According to PET-MAD-S 1.6 (machine-learned potential), AtOTl₃ (P6₃/mmc) has a bulk modulus B of 17 GPa.

At the PBEsol level, a slab model of the (101̄0) surface of AlLa₆Sb₂ (≈7-Å-thick layer with the outermost La substituted by Nd, indices in the ordered crystal's lattice basis) shows an average nearest-neighbor distance of 3.146 Å, a vertical distance between the top and bottom atoms of 5.551 Å and a distance from a substituted site to the nearest host atom in the film of 3.146 Å.

According to HSE06, Sn substituting for Al in GaAlNAs (Pmn21) (1 in 8) has an electronic density of states near the Fermi level (within about 0.4 eV) of 0.106 states/eV per atom.

At the r2SCAN level, ordered Ba₀.₇₅Sr₀.₂₅Se₀.₇₅Te₀.₂₅ (Pmmm) shows a bulk modulus B of 37 GPa.

According to HSE06, a neutral vacancy on the oxygen sublattice (V_O) in Fischer's salt (CoK₃N₆O₁₂) (supercell size: 44 atoms) has a calculated maximum gap around the Fermi energy of 2.744 eV and a calculated electronic gap between occupied and empty levels of 2.744 eV.

According to AM05, nickel on the tungsten site (Ni_W) in W₂B (ditungsten boride) (I4/mcm) (sublattice concentration 1/16) (remark: doubtful: it includes the strain energy of another functional's geometry) has a ΔE_sub of 0.55 eV.

According to r2SCAN, the (100) surface of BaBi5 (Immm) (10.1 Å film) has an average nearest-neighbor distance of 3.177 Å, a height difference between the highest and lowest nuclei in the film of 7.394 Å and a separation of the closest pair of atoms of 3.005 Å.

According to SevenNet-l3i5 (machine-learned potential), molybdenum on the vanadium site (Mo_V) in Ru₂SiV (P4/mmm) (sublattice concentration 1/8) (remark: doubtful: it relaxed to a cell whose proportions differ from the given one's by over 8%) has a ΔE_sub of 0.81 eV.

According to LDA, Mg3ZnTe4 (Cm) has a calculated energy band gap of 1.54 eV.

According to HSE06, zirconium on the hafnium site (Zr_Hf) in Hf₂Si₄Ti₃ (P2₁/c) (sublattice concentration 1/8) has an electronic density of states near the Fermi level (within about 0.4 eV) of 0.440 states/eV per atom.

At the PBEsol level, MoWO3 (R3c) shows a cell volume per atom of 10.4 Å3/atom.

According to MGGAC, a CaPZr(100) slab (P4/nmm) (10.3 Å thick layer) has an electronic density of states near the Fermi level (within about 0.2 eV) of 0.532 states/eV per atom.

At the r2SCAN level, HfTiMo2W2O18 (I4mm) (remark: doubtful: two programs disagree under PBEsol) shows a net magnetization of 0.17 μB per atom.

According to HSE06, ordered ZnS₀.₆Se₀.₄ (Immm) has a calculated energy band gap of 0.00 eV.

At the r2SCAN+rVV10 level, iron on the platinum site (Fe_Pt) in CuPtTaZn (F4̄3m) (sublattice concentration 1/8) shows a ΔE_sub of 1.99 eV.

According to N12, Co₉Si₂Y (I4₁/amd) has an electronic density of states near the Fermi level (within about 0.4 eV) of 1.293 states/eV per atom, a spin polarization near the Fermi level of -34.61 % and a largest on-site spin moment of 0.946 μ_B.

At the mBEEF level, LaAlO₃ (lanthanum aluminate) (Imma) shows a calculated maximum gap around the Fermi energy of 4.447 eV and a calculated electronic gap between occupied and empty levels of 4.447 eV. Experiment gives LaAlO3 (perovskite, R-3c) a band gap of 5.6 eV.

According to r2SCAN, lithium on the copper site (Li_Cu) (site 1 of 2) in Cu₃O₅Sr₂ (Cmmm) (sublattice concentration 1/12) has an electronic density of states near the Fermi level (within about 0.4 eV) of 0.230 states/eV per atom.

According to HISS, cadmium on the aluminum site (Cd_Al) (4-fold site) in Al₃CuLa₂Zn₄ (P4̄m2) (6.67% Cd-doped) has an electronic density of states near the Fermi level (within about 0.4 eV) of 0.339 states/eV per atom.

According to LDA, a slab model of the (112̄0) surface of As₂AuCs₃K₂ (film thickness ~9 Å, plane indexed on the ordered lattice) has an electron affinity χ of 2.50 eV.

According to PBEsol, neutral titanium on the tungsten site (Ti_W) (next to 12 Ti and 2 W) in TiW (Pmmn) (32-atom supercell, Ti-rich conditions) has an E_f of 0.31 eV.

At the r2SCAN level, nitrogen on the carbon site (N_C) in CGaTi₂ (R3m) (sublattice concentration 1/7) shows a ΔE_sub of -1.99 eV.

At the HSE06 level, a neutral Ga-on-Pd antisite (9-fold site) in Y3Pd4Ga4 (C2/m) (33-atom cell) (remark: doubtful: the average over energy may be far from the value at the Fermi level itself, and can even change the other way) shows an electronic density of states near the Fermi level (within about 0.4 eV) of 0.428 states/eV per atom.

At the PET-OMat-S (machine-learned potential) level, the (010) surface of CaLa2Ni4Ga2 (C2/m) (6.2 Å film) shows a specific surface energy of 1.05 J/m2.

At the PBEsol level, neutral gallium on the titanium site (Ga_Ti) (next to 10 Ga and 2 Ti) in Ga₅Ti₃ (Pmmm) (supercell size: 32 atoms) shows an electronic density of states near the Fermi level (within about 0.4 eV) of 0.510 states/eV per atom.

According to rVV10, a 2D sheet of BiHO₆Se₂ (Cmc2₁) (1-layer slab) has an E_f of -0.97 eV/atom.

At the HSE06 level, N₄SiSn₂ (Imma) (remark: doubtful) shows an E_f of -0.06 eV/atom.

At the HSE06 level, Sb substituting for Pd (site 2 of 2) in TiAl3-type Pd3In (I4/mmm) (1 in 24) (remark: doubtful: it includes the strain energy of another functional's geometry) shows a ΔE_sub of 0.44 eV.

At the HISS level, the (101) surface of Mn3B2 (P4/mbm) (7.7 Å film) (remark: doubtful: it includes the strain energy of another functional's geometry) shows a specific surface energy of 2.27 J/m2.

According to HSE06+D3, ordered Sn₀.₇₅Ge₀.₂₅SSe (Pm) has a mean interlayer distance of 6.231 Å.

At the r2SCAN level, germanium on the gallium site (Ge_Ga) (9-fold site) in AlGa₂Sr₂ (C2/m) (sublattice concentration 1/12) shows a ΔE_sub of -0.62 eV.

At the PBEsol level, YbBr₂ (ytterbium(II) bromide) (Pnnm) (remark: doubtful: two programs disagree under PBEsol) shows an E_f of -2.26 eV/atom.